Calculated properties

According to MACE-MPA-0 (machine-learned potential), Hf2SSb in No. 160 has a bulk modulus of 112 GPa.

According to r2SCAN, N2TaZr in No. 189 has a density of states within about 0.4 eV of the Fermi level of 0.509 states/eV per atom.

According to MACE-MPA-0 (machine-learned potential), Sn2Ge2SSe3 in R3m has a volume of 25.1 Å³ per atom.

At the PET-MAD-S 1.6 (machine-learned potential) level, ScPdSi in P63/mmc (remark: without LO-TO splitting) shows a highest zone-center phonon of 351 cm⁻¹.